Simulation summary

* In2Zr2Se3S3 (space group Pm), +1% biaxial strain in the (001) plane: GGA-PBEsol cell volume per atom 23.5 Å3/atom
* CdTe2O5 (space group No. 15): r²SCAN theoretical E_g^dir 3.099 eV
* SiGe (space group P-4m2): MS2 theoretical E_g^dir 0.905 eV
* VCr2 (space group P21/m): SCAN electronic DOS in a window of about ±0.2 eV centered on the Fermi energy 0.598 states/eV per atom